| Crystal | Case | Functional | Remark | Result |
|---|---|---|---|---|
| rocksalt MgO | Re_Mg center, in its lowest form at each charge | HSE06 hybrid DFT | the supercell may bias an open shell's anisotropy; not checked against measurements | variation in defect formation energy with Fermi level at the top of the valence band, charge state +1, isotropic volume change of -1.5% 58 meV; variation in defect formation energy with Fermi level at the top of the valence band, charge state +1, isotropic volume change of +1.5% -53 meV; strain-induced change in formation energy of the defect in charge state +1 with the Fermi level at the valence band maximum, most favourable orientation, (001) biaxial strain of -2% 159 meV; strain-induced change in formation energy of the defect in charge state +1 with the Fermi level at the valence band maximum, most favourable orientation, (001) biaxial strain of +2% -86 meV; change in defect formation energy at -1% strain under uniaxial stress along [110] for charge state +1, most favorable orientation, Fermi level at the VBM 52 meV; change in defect formation energy at +1% strain under uniaxial stress along [110] for charge state +1, most favorable orientation, Fermi level at the VBM 11 meV |
| monoclinic HfO2 | nearest-neighbor Mg_Hf–W_Hf pair, in its lowest form at each charge | HSE06 hybrid DFT | the supercell may bias an open shell's anisotropy; not checked against measurements | variation in defect formation energy with Fermi level at the top of the valence band, charge state -1, isotropic volume change of -1.5% -74 meV; variation in defect formation energy with Fermi level at the top of the valence band, charge state -1, isotropic volume change of +1.5% 90 meV; strain-induced shift in formation energy under -2% in-plane biaxial strain on (001), q = -1, E_F = E_VBM -166 meV; strain-induced shift in formation energy under +2% in-plane biaxial strain on (001), q = -1, E_F = E_VBM 126 meV; formation energy change ΔE_form at the VBM for defect charge -1 (uniaxial stress ∥ [100], -1% strain) 9 meV; formation energy change ΔE_form at the VBM for defect charge -1 (uniaxial stress ∥ [100], +1% strain) -6 meV |